First-principles data

At the r2SCAN meta-GGA level, BiTa5N4 [#187] shows a density of 14.54 g/cm³, an energy above competing phases of 354 meV/atom, a cohesive energy of 6.89 eV/atom and a states at Fermi level of 0.33 per eV per atom.
At the r2SCAN meta-GGA level, Ti5Ta2Si2N10 [#164] shows an energy of formation of -1.58 eV per atom.
According to r2SCAN+U, scaled to measurement, SrYMgTaO6 [#4] has an energy of Mn²⁺'s emission from r2SCAN+U of 1.68 eV.
According to r2SCAN meta-GGA, Zr4Co7Sn4 [#215] has an energy of formation of -0.39 eV per atom.
At the HSE06 hybrid DFT level, Hf5In2H4 [#139] shows a calculated band gap of 0.00 eV.
At the r2SCAN+rVV10 level, a (12-30)-oriented surface of Al14As3P11 [#143] shows a surface energy of 1.00 J/m².
At the r2SCAN+rVV10 level, tetragonal NaTaO3 [P4/mbm] shows a density of 7.12 g/cm³, an energy above competing phases of 11 meV/atom and a cohesive energy of 6.51 eV/atom. Experimentally, NaTaO3 (Pnma) has a density of 7.127 g/cm³ (single crystal).
At the r2SCAN+U level, Fe2P2O7 (ferrous pyrophosphate) [#2] shows a calculated least direct gap of 3.54 eV.
According to HSE06 hybrid DFT, alpha-tin tungstate has an energy of formation of -1.83 eV per atom. In experiments on SnWO4 (phase not stated), the formation enthalpy is -1163 kJ/mol (298 K).
According to r2SCAN+U, AgWO4 [#2] has a largest atomic moment of 0.40 μB, a magnetisation of 0.00 T and a lead of parallel spins over the best other order of -60 meV per magnetic atom.
According to r2SCAN meta-GGA, ZrTa2N [P4/nmm] has a volume of 15.4 Å³ per atom.
At the HSE06 hybrid DFT level, Ba2Ta2O7 [#63] shows a net moment of 0.00 μB per atom.